Simulation summary

crystal, space group, system, functional, remark, isotropic ²⁹Si hyperfine coupling a [MHz], axial ²⁹Si hyperfine coupling b (A∥ = a + 2b) [MHz]
diamond cubic silicon, Fd3̄m, "Co at a substitutional site (Co_Si), charge 0, spin 1/2, about C3v symmetry, nucleus: Si with 4 Si at 2.35 to 2.38 Å, 3.81 Å from the atom with the most spin, mean of 6 alike", PBEsol on HSE06 geometries, not fully relaxed; another electronic state than HSE06's; may be spin-contaminated; the isotropic part lacks core polarization, 1.46, 0.24
beta-silicon nitride, P6₃/m, "Mg dopant on a Si site (Mg_Si), charge 0, spin 1, about Cs symmetry, nucleus: Si with 4 N at 1.65 to 1.77 Å, 3.56 Å from the atom with the most spin, mean of 2 alike", r2SCAN on HSE06 geometries, the isotropic part lacks core polarization, 3.56, -0.17
4H-SiC, P63mc, "Ge on Si's site next to interstitial H, 4H polytype, charge 0, spin 1/2, on the quasi-cubic site of Si, about Cs symmetry, nucleus: Si with 4 C at 1.87 to 1.89 Å, 3.97 Å from the atom with the most spin, mean of 2 alike", HSE06 hybrid DFT, this charge is never the stable one; the isotropic part lacks core polarization, -29.7, -3.12
zinc-blende SiGe, F-43m, "vacancy of Ge next to interstitial F, an ordered alloy, charge -2, spin 1/2, about Cs symmetry, nucleus: Si with 1 F at 1.62 Å and 3 Si at 2.33 to 2.34 Å, part of the defect, 4.12 Å from the atom with the most spin", r2SCAN on HSE06 geometries, the isotropic part lacks core polarization, -0.82, -0.50
α-quartz silica, P3₂21, "pair made of a P dopant on a Si site and a N dopant on an O site (P_Si–N_O), charge -1, spin 1/2, about C1 symmetry, nucleus: Si with 4 O at 1.60 to 1.63 Å, 2.98 Å from the atom with the most spin", r2SCAN on HSE06 geometries, this charge is never the stable one; the isotropic part lacks core polarization, 12.7, 0.52